First-principles data

BeZnS2 (beryllium zinc sulfide), (11-20) thin film, ~7 Å thick ({110} of the parent cubic lattice), outermost S replaced by Se; PBEsol+D3(BJ); ionization potential: 6.17 eV
Mg3Pb4S7 (magnesium lead sulfide) in No. 166, neutral V(Pb) (site 2 of 2), 42-atom supercell; r2SCAN meta-GGA; average displacement of first-nearest-neighbor atoms away from the defect site: 0.051 Å; largest atomic shift in the host crystal: 0.136 Å
Ag3Cu4 in I4/mmm, (100) surface, 7.1 Å film; HSE12s; calculated band gap: 0.00 eV
intermetallic CoPdNi (001) surface in No. 12, film thickness 10.1 Å; r2SCAN+rVV10; electron work function: 4.47 eV
K3Cl2I in P-3m1, (11-20) surface, 6.9 Å film; r2SCAN+D3(BJ); ionization potential: 5.41 eV
ZnCdSn2Sb4 in I-4; r2SCAN meta-GGA; volume per atom: 33.3 A^3/atom
Mg2Zn3S4Te in No. 160; DFT (PBEsol) (remark: doubtful: the gap is so narrow that the bands may be crossed or inverted); calculated band gap: 0.12 eV
Zr5RuSb3 in P63/mcm, Ge substituting for Sb, 1 in 12; HSE06 hybrid DFT; energy of substitution: -0.16 eV